formula  space group  system  functional  remark  result  experiment
BaAuIn2Ge  I4mm  -  HSE  -  bulk modulus 53 GPa  -
BaMgHg2Al2  P-3m1  -  r2SCAN-L  -  volume 25.1 Å³ per atom  -
cooperite (PtS)  -  uniaxial strain ε = -1.5% along [100]  rev-vdW-DF2  without LO-TO splitting  top optical phonon 461 cm⁻¹  -
Cu3AlS4  I-42m  -  GGA-PBEsol  -  volume 17.5 Å³ per atom  -
Mg₃P₂  P3̄m1, trigonal  -  HSE  -  calculated smallest direct gap 2.644 eV  Mg3P2 (Ia-3): band gap 1.6 eV (approximate value)
ordered Rb₀.₅Cs₀.₅IS₃  Pm, monoclinic  -  HSE  -  energy of formation -0.01 eV per atom  -
SrCaAuP  F-43m  -  DFT-LDA  -  volume 22.7 Å³ per atom  -
CaGeF₆  Fm3̄m, cubic  -  GGA-PBEsol  -  volume 16.5 Å³ per atom  -
NiPtBr₆  R3̄, rhombohedral  -  HSE  not the ground state  volume 25.2 Å³ per atom  -
BaZnO₂  P3₁21, trigonal  -  BEEF-vdW  -  energy of formation -2.13 eV per atom  -
Mg₃Mn₂FePt₆  Cmmm, orthorhombic  -  HSE  not the ground state  volume 15.3 Å³ per atom  -
Zr₆CoSe₂  P6̄2m, hexagonal  -  SCAN  -  density of states within about 0.2 eV of the Fermi level 0.564 states/eV per atom  -